First-principles data

DFT (r2SCAN) gives a Cl substitutional in c-Si (defect charge of +1) (remark: rough, as its electronic state depends on the k-points; its structure depends on the supercell's size) a shortest Cl–Si interatomic distance of 2.26 angstrom and a Cl–Si distance (2nd to 4th nearest Si atoms) of 2.86 angstrom.
DFT (r2SCAN) gives TaN (space group P-6m2, hexagonal) (WC-type structure, under a constant hydrostatic tension of 2 GPa) a lattice parameter along the a axis of 2.942 angstrom and a unit-cell parameter c of 2.889 angstrom.
ωB97M-V//r2SCAN+rVV10 predicts that the reaction O-H* + Si2H6 → O-SiH2(SiH3)* + H2 on amorphous Si2N2O with 1.7 NH2, 3.4 OH and 3.4 NH per nm² (1.18 nm² cell) (remark: r2SCAN+rVV10 missed its lab check on barriers; its edge-sharing tetrahedra may be unusually reactive; one patch of a glass that a learned potential made; the slab has a lower form) has a reaction barrier from the adsorbed state of 1.62 eV and a transition-state level, with the zero of energy at the separated reactants of 1.06 eV.
LDA + Landauer transport predicts that Co at the Σ13 (320)[001] symmetric tilt grain boundary in fcc Cu (substituting for Cu, 4.34 solute atoms per nm²) (remark: the same calculation in r2SCAN missed its lab check on pure metals' clean boundaries; the solute hardly binds there; the solute's site lies off the boundary plane; the functionals differ widely on the added resistance; what a magnetic solute adds depends strongly on the functional; may not be converged) has a specific resistance, ↑ spin channel only of 0.308 fΩ m² and a spin-resolved specific resistance (spin down) of 1.64 fΩ m².
a collision-limit estimate on r2SCAN-D4//PBE0-D3(BJ) gives the gas-phase reaction GeH2Et2 → GeHEt2 + H (remark: not checked against measurements) a log10 of the upper limit to the high-pressure-limit rate constant (s⁻¹) at 200 °C of -20.8, a log10 of the upper limit to the high-pressure-limit rate constant (s⁻¹) at 300 °C of -14.2 and a log10 of the upper limit to the high-pressure-limit rate constant (s⁻¹) at 400 °C of -9.5.
r2SCAN-D4/SMD//B3LYP-D4 gives the aqueous cleavage of the Si-O bond of Si(OH)3-OSn(OH)3 (a cluster model of a silicate of Sn) by water (helped by H3PO4) (3 further explicit waters, etchant at 1 mol/L, associative path) (remark: this method missed its lab check; includes the metal's uptake of water; the metal may hold too few waters; forms with a further bridge, which can be much lower, were left out) a ΔG(separated reactants → reactant complex) at 25 °C of -52.4 kJ mol⁻¹, a Gibbs free energy of the first transition state (Si-O bond formation) relative to the separated reactants at 25 °C of 12.8 kJ mol⁻¹, a free energy of intermediate 1 (adduct) at 25 °C with respect to the separated reactants of 1.0 kJ mol⁻¹, a G_rel of the 2nd TS (H transfer, 25 °C, reference: reactants at infinite separation) of 0.2 kJ mol⁻¹, a Gibbs free energy of the second intermediate (adduct) relative to the separated reactants at 25 °C of 3.8 kJ mol⁻¹ and a Gibbs free energy of the third intermediate (adduct) relative to the separated reactants at 25 °C of -9.6 kJ mol⁻¹.
unimolecular rate theory on PBE0-D3(BJ) gives gaseous RuOF4 (10 Pa in 100 Pa of N2) (remark: the same calculation in ωB97M-V missed its lab check on main-group rates) a log10 of the upper limit to the total single-step unimolecular decomposition rate in s⁻¹ at 100 °C of -21.0, a log10 of the upper limit to the total single-step unimolecular decomposition rate in s⁻¹ at 200 °C of -13.3, a log10 of the upper limit to the total single-step unimolecular decomposition rate in s⁻¹ at 300 °C of -8.5, a log10 of the upper limit to the total single-step unimolecular decomposition rate in s⁻¹ at 400 °C of -5.2 and a lower-limit temperature for total one-step unimolecular decomposition at 0.01 s⁻¹ of 545 °C.
DFT-LDA predicts that a bilayer of MoSSe (S-Mo-Se from the bottom) in AbA AbA stacking (site letters run upward through the stack, cations lowercase and anions uppercase) (remark: not checked against measurements) has an energy measured from that of the AbA BcB registry of 77.64 meV per unit cell, a vdW gap d_vdW (atomic plane to atomic plane) of 3.714 angstrom and an electrostatic potential step Δφ across the slab (vacuum above minus below) of 1368.0 mV.
PBEsol + Boltzmann transport with a constant relaxation time predicts that B33 AlZr (r²SCAN geometry, a < c < b setting) (remark: the same calculation in r2SCAN missed its lab check on Hall coefficients for a constant mean free path; so anisotropic that a polycrystal's value can lie far from the mean) has a weak-field ordinary Hall coefficient at 295 K with the magnetic field along the a axis of 11.9 ×10⁻¹⁰ m³/C, a low-field Hall coefficient R0 for H ∥ b at T = 295 K of 0.603 ×10⁻¹⁰ m³/C, an ordinary part of the weak-field Hall coefficient at 295 K for H//c (RH < 0 if electron-like) of 0.839 ×10⁻¹⁰ m³/C and a directional mean of the ordinary Hall coefficient for ωcτ ≪ 1 at 295 K (RH < 0 for electrons) of 4.43 ×10⁻¹⁰ m³/C.
r2SCAN+rVV10 predicts that a freestanding ZnO thin film with (11-20) orientation and 10 cation layers derived from the wurtzite structure (P63mc) (H2O adsorbed on both faces, 4 per 29 Å² on each) (remark: not checked against measurements) has a relative change in interlayer spacing from the bulk value for cation layers 1 and 2 (layer 1 at the surface, mean of the two faces) of 14.1 %, a relative change in interlayer spacing from the bulk value for cation layers 2 and 3 (layer 1 at the surface, mean of the two faces) of -5.7 %, a relative change in interlayer spacing from the bulk value for cation layers 3 and 4 (layer 1 at the surface, mean of the two faces) of 2.8 %, a relative change in interlayer spacing from the bulk value for cation layers 4 and 5 (layer 1 at the surface, mean of the two faces) of -1.7 % and a relative change in interlayer spacing from the bulk value for cation layers 5 and 6 (layer 1 at the surface, mean of the two faces) of 1.5 %.
ωB97M-V/SMD//B3LYP-D4 gives the third intermediate in the aqueous cleavage of the Si-O bond of SiF3-OSiH3 (a cluster model of SiO2) by HF (3 further explicit waters, etchant at 1 mol/L, associative path; at this point: adduct) a Wiberg bond index (WBI) for the Si-O bond to the departing group of 0.39, a charge of the central Si in Knizia's intrinsic atomic orbital scheme of 2.00 e and a leaving-oxygen IAO charge of -0.83 e.
rev-vdW-DF2 gives the band of the antisymmetric Si-O stretch of O bonded to two Si (one mode per cell) at the reacting site after the step O-H* + Si(nPr)(OMe)3 → O-Si(nPr)(OMe)2* + MeOH on a-SiO2 surface at a coverage of 4.1 OH/nm² (cell covering 1.5 square nanometres) (remark: such values missed their lab check in r2SCAN+rVV10; one small patch, and a learned potential made the glass; the product may have lower forms) a harmonic normal-mode frequency of 1126 cm⁻¹.